DFT results

## Mg2NiAg (P4/mmm)
PBEsol results
DOS within ~0.2 eV of E_F: 0.458 states/eV per atom
mean magnitude of the group velocity on the Fermi surface: 6.355 10⁵ m/s
G_VRH: 33.63 GPa
Young's modulus E in the Hill approximation: 88.87 GPa
elastic tensor component C11: 108.8 GPa
elastic tensor component C12: 67.99 GPa

## ZrTiGeSi3 (C2), (100) surface, 8.7 Å film
LDA results
DOS within ~0.2 eV of E_F: 0.502 states/eV per atom